At the LAK ΔSCF on r²SCAN geometries level, an O atom (neighbours Ga at 1.85 Å (which has 4 O), Ga at 1.87 Å (4 O), Ga at 1.97 Å (5 O)) (the higher in initial-state shift of 2 such) in amorphous Ga-Zn-O with Ga:Zn = 2:1 (quenched sample no. 3, free of defects) (remark: not checked against measurements; a learned potential made the glass) shows an O 1s core-level shift (CLS) from the mean O binding energy in the pristine film of 0.74 eV.

At the DFT-r2SCAN level, a Ga atom (bonded to 5 O; 3.83 Å from the defect) at interstitial H (charge -1; as a hydroxyl; nearest metals Zn at 2.5 Å, Ga at 2.5 Å, Zn at 2.6 Å, Ga at 2.8 Å and Ga at 3.0 Å) in amorphous Ga-Zn-O with Ga:Zn = 5:1 (remark: not checked against measurements; a learned potential made the glass; metals trap two of the electrons; without the cell's charged background, about 0.2 eV higher per unit of positive charge; with the core hole its sign may differ) shows an initial-state ΔBE(Ga 1s) vs. the Ga mean in the defect-free film of -0.39 eV and an initial-state Ga 1s core-level shift (CLS) from the same atom's binding energy in the pristine structure of 0.01 eV.

According to harmonic transition-state theory on optB88-vdW//rev-vdW-DF2, Br–H bond cleavage in HBr* on Si-terminated tetragonal MoSi₂(112) precovered to 6.5 Br per nm² (1.24 nm² of surface per periodic cell) (remark: the same calculation in rev-vdW-DF2 missed its lab check on clean surfaces' barriers; the layer has a lower arrangement that the search missed; the surface itself rearranges) has a log10 of the probability of reaction per impinging gas molecule at 300 °C, provided the layer does not block it of -3.5.

According to PBEsol on HSE06 geometries, a tin-for-yttrium substitution (Sn_Y) in cubic Y₂O₃ (defect charge -2, S = 1/2, Y position (6 × O, d_avg = 2.28 Å), ~C3 point symmetry) (remark: this charge is never the stable one) has a N↑ − N↓ summed over all O atoms of 0.39 electrons, a N↑ − N↓ summed over all Sn atoms of 0.38 electrons and a N↑ − N↓ summed over all Y atoms of 0.23 electrons.